With PET-OMat-S (machine-learned potential), we obtain for cubic Nb₆AlGa (Pm3̄) a volume of 17.6 Å³ per atom.

Calculations on LaCO (C2/m) with r2SCAN yield a volume of 17.2 Å³ per atom.

With HSE06, we obtain for a (110) slab of Ba₃Ag₅ (about 9 Å thick, with Sr for the outermost Ba) a calculated band gap of 0.00 eV.

Calculations on a 2D slab of monoclinic InClBr₂ (C2) (2 layers) with r2SCAN+D3(BJ) yield an ionization potential of 7.74 eV.

With PBEsol, we obtain for a Mo_Cr× center in rhombohedral Hf₂Mo₃Cr (R3̄m) (24-atom cell, from the pure elements) a formation energy of -0.13 eV.

With PBEsol, we obtain for Si substituting for Co in B2 TiCo (Pm-3m) (1 in 16) (remark: doubtful) a substitution energy of -0.32 eV.

Calculations on a Neᵢ× center in rhombohedral Sn₃Te₄ (R3̄m) (28-atom cell) with MS2 (remark: doubtful) yield a density of states within about 0.4 eV of the Fermi level of 0.495 states/eV per atom.

With r2SCAN, we obtain for the (100) surface of YFe2BSi (I4mm) (3.7 Å film) a net magnetic moment of 0.85 μB per atom.

Calculations on a 2D slab of triclinic TlAsS₂ (P1̄) (1 layer) with rev-vdW-DF2 yield an electron affinity of 3.79 eV.

With r2SCAN-L, we obtain for a 2D slab of orthorhombic In₂S₃ (Cmc2₁) (2 layers) an electron affinity of 4.79 eV.

With WC, we obtain for the (110) facet of tetragonal Pb₃SnSe₃Te (P4mm) (15.7 Å film) an electron affinity of 3.83 eV.

With PBEsol, we obtain for trigonal Fe₉PtPd₂ (P3̄m1) a lowest optical phonon at the zone centre (negative if imaginary) of 67.92 cm⁻¹.